ScCuAsBr [P-3m1, No. 164] | r2SCAN meta-GGA | volumetric mass density: 5.04 g/cm3 | energy relative to competing phases: 13 meV per atom | crystal binding energy relative to isolated atoms: 4.21 eV per atom
OsSbTe [P21/c, No. 14] | r²SCAN+rVV10 | volumetric mass density: 10.94 g/cm3 | energy relative to competing phases: -31 meV per atom | crystal binding energy relative to isolated atoms: 4.77 eV per atom [lab value: density 10.96 g/cm³ (arsenopyrite type, 298 K, X-ray density)]
LiAlO2 [P4/nmm, No. 129] | r2SCAN meta-GGA | volumetric mass density: 2.68 g/cm3 | energy relative to competing phases: 140 meV per atom | crystal binding energy relative to isolated atoms: 5.54 eV per atom [lab value: LiAlO2 (γ, P41212): density 2.56 g/cm³ (theoretical density)]
ZnICl [P31, No. 144] | r²SCAN+rVV10 | volumetric mass density: 4.06 g/cm3 | energy relative to competing phases: 42 meV per atom | crystal binding energy relative to isolated atoms: 2.49 eV per atom